Formula & Symmetry & System & Functional & Remark & Result & experiment \\
\hline
SnPbIn₂Rb₂ & P4mm & - & BLYP & - & volume 41.5 Å³/atom & - \\
Ti₄Ag & I4/mmm & [100], [001] shear strain component = +3% & DFT-r2SCAN & without LO-TO splitting & highest zone-center phonon 251 cm-1 & - \\
ZnMo₆Si & Pm3̄ & - & DFT-PBEsol & - & resistivity at 300 K 21.8 μΩ cm & - \\
InAg₂Cl₃ & Immm & - & HSEsol & - & calculated band gap 2.99 eV & - \\
SnGa₂MgN₄ & Pmm2 & - & DFT-PBEsol & doubtful & hole mass (harmonic mean over directions) 1.210 m_e & - \\
Zn₂AuAgZr₂ & P6̄m2 & - & DFT-PBEsol & - & density of states within about 0.2 eV of the Fermi level 0.538 states/eV per atom; shear modulus (Hill average) 54.06 GPa; Young's modulus (Hill average) 142.0 GPa; elastic constant C11 247.3 GPa; elastic constant C12 93.21 GPa; elastic constant C13 76.82 GPa & - \\
CaSnSeTe & Pmm2 & - & DFT-PBEsol & - & bulk modulus 41 GPa & - \\
NiCoMn₂Y₂Ge₄ & C222 & - & r²SCAN+rVV10 & - & formation energy -0.65 eV/atom & - \\
Fe2CoPt2Ni & P4mm & - & MACE-MPA-0 (machine-learned potential) & - & shear modulus (Hill average) 95.95 GPa; Young's modulus (Hill average) 250.7 GPa; elastic constant C11 361.9 GPa; elastic constant C12 98.71 GPa; elastic constant C13 178.5 GPa; elastic constant C33 307.4 GPa & - \\
BeLi₂Si & F4̄3m & - & PET-OMAD-S (machine-learned potential) & without LO-TO splitting & highest zone-center phonon 475 cm-1 & - \\
CoB₂ (cobalt diboride) & P6₃/mmc & - & PET-MAD-S 1.6 (machine-learned potential) & - & volume 7.6 Å³/atom & - \\
Lu6TaO12 & R-3 & - & DFT-PBEsol & - & shear modulus (Hill average) 73.01 GPa; Young's modulus (Hill average) 191.7 GPa; elastic constant C11 271.7 GPa; elastic constant C12 138.6 GPa; elastic constant C13 105.1 GPa; elastic constant C33 297.8 GPa & - \\
RuVHf₂ & P4/mmm & - & DFT-PBEsol & not the ground state & magnetic moment 0.15 μB/atom & - \\
ordered Sn₀.₂₅Si₀.₂₅Ge₀.₅ & R3m & (0001)-plane biaxial strain: +1.5% & GFN1-xTB (tight binding) & - & volume 25.8 Å³/atom & - \\
RbCsMgBrCl3 & I4mm & +3% biaxial strain in the (001) plane & DFT-HSE06 & without LO-TO splitting & highest zone-center phonon 287 cm-1 & - \\
rhombohedral tungsten disulphide & - & +2.4% axial strain in the [112̄0] direction & rev-vdW-DF2 & - & mean transverse strain -0.552 % & - \\
CaCsSbCl₆ & P312 & - & DFT-PBEsol & - & shear modulus (Hill average) 4.37 GPa; Young's modulus (Hill average) 11.78 GPa; elastic constant C11 24.00 GPa; elastic constant C12 15.34 GPa; elastic constant C13 9.23 GPa & - \\
Ga3NAs2 & P3m1 & +2.4% biaxial strain in the (10-10) plane, other dimensions held & DFT-PBEsol & without LO-TO splitting & highest zone-center phonon 540 cm-1 & - \\
MgCu2SnTe4 & I-42m & - & PET-OMat-S (machine-learned potential) & - & volume 30.7 Å³/atom & - \\
Al₃CuNiCo & P3m1 & (112̄0)-plane biaxial strain: +0.8% & DFT-r2SCAN & - & density of states within about 0.2 eV of the Fermi level 0.393 states/eV per atom; Drude plasma energy (mean over directions) 4.905 eV; resistivity times mean free path, ρλ (mean over directions) 12.48 10⁻¹⁶ Ω m²; energy relative to the unstrained cell 1.626 meV/atom; mean in-plane stress, positive in tension 2.638 GPa & - \\
AlYSc₂N₄ & P4mm & keeping the Sc₂InAlN₄ lattice & DFT-PBEsol & - & density of states within about 0.2 eV of the Fermi level 0.023 states/eV per atom & - \\
AgBa₂P & R3m & - & DFT-r2SCAN & - & volume 38.5 Å³/atom & - \\
SnNiNb & F4̄3m & pressurized to 3 GPa & DFT (LDA) & - & density of states within about 0.2 eV of the Fermi level 1.194 states/eV per atom; mean Fermi velocity 2.362 10⁵ m/s & - \\
Mg₂SiO₄ (dimagnesium silicate) & I4̄2d & - & DFT-PBEsol & - & lowest optical phonon at the zone centre (negative if imaginary) 123.0 cm⁻¹; mean lattice thermal conductivity at 300 K 7.245 W/(m K); lattice thermal conductivity across the c axis at 300 K 7.369 W/(m K); lattice thermal conductivity along the c axis at 300 K 6.997 W/(m K); mean lattice thermal conductivity at 300 K with a single isotope of each element 7.302 W/(m K) & Mg2SiO4 (forsterite, Pnma): thermal conductivity 3.336 W/(m K) (ceramic), thermal conductivity 5.03 W/(m K) (293 K), thermal conductivity 5.12 W/(m K) \\